Calculated properties

Formula & Case & Functional & Remark & Result \\
\hline
amorphous multicomponent oxide with In, Ga and Zn cations in a mole ratio of 3:2:1 & O atom (neighbours Ga at 1.91 Å (which has 5 O), In at 2.06 Å (6 O), In at 2.18 Å (6 O), In at 2.32 Å (6 O); 2.36 Å from the defect) at an O vacancy (charge +2; the missing O was bonded to 3 In and 1 Zn; nearest metals In at 2.3 Å, In at 2.3 Å, Zn at 2.5 Å, In at 2.5 Å and Ga at 3.4 Å) & LAK ΔSCF on r²SCAN geometries & not checked against measurements; a learned potential made the glass; includes a lasting rearrangement of the glass; without the cell's charged background, about 0.2 eV higher per unit of positive charge & O 1s core-level shift (CLS) from the mean O binding energy in the pristine film 0.07 eV \\
amorphous oxide of In and Ga in the atomic ratio 1:5 & O atom (bonded to 2 In and 1 Ga; 2.83 Å from the defect) at interstitial H (charge -1; as H on metal; nearest metals Ga at 1.6 Å, Ga at 1.9 Å, Ga at 2.6 Å, Ga at 2.9 Å and Ga at 3.0 Å) & r2SCAN meta-GGA & such values missed their lab check; a learned potential made the glass; usually not the lowest form at this charge & C_Q(¹⁷O) -4.87 MHz; electric-field-gradient (EFG) asymmetry η 0.89 \\
GaN & Si–Sc defect pair (Si$_{Ga}$–Sc$_{Ga}$), charge +1, C1 symmetry, local vibrational mode: the 6th highest of 7, in a phonon gap & r2SCAN meta-GGA & - & kinetic energy distribution (KED) fraction for the Si atom in the defect 0.41; fraction of the mode's kinetic energy on one N atom 1.78 Å from the defect Si atom 0.12; fraction of the mode's kinetic energy on one N atom 1.75 Å from the defect Si atom 0.07; fraction of the mode's kinetic energy on one N atom 1.77 Å from the defect Si atom 0.06; fraction of the mode's kinetic energy on one N atom 1.79 Å from the defect Si atom 0.04; angle of the mode eigenvector to the crystallographic c axis at the defect's silicon atom 89 ° \\
hydroxylated monoclinic HfO2(-111), with 2.3 terminal OH and 2.3 bridging OH per nm² & band of the C-C stretch of CH bonded to two C (mixed with the bend of CH bonded to two C; the highest in wavenumber of 3 such; 2 modes per cell) at the reacting site after the step OH* + aniline → NHPh* + H2O, 1.3 nm² cell & r²SCAN+rVV10 & the product may have lower forms & contribution of the assigned motion to the band 74 % \\